Calculated properties

WMoRh2Co4 [Amm2], neutral Co-on-W antisite, 32-atom cell by DFT (r2SCAN) → density of states within about 0.4 eV of the Fermi level 0.717 states/eV per atom, spin polarisation near the Fermi level -16.65 %, net spin moment of the cell 19.62 μB, largest spin moment on one atom 2.185 μB
Mg-Hf-Pt compound MgHf3Pt2 [Pmc21] by DFT (r2SCAN) → energy of formation -0.8 eV/atom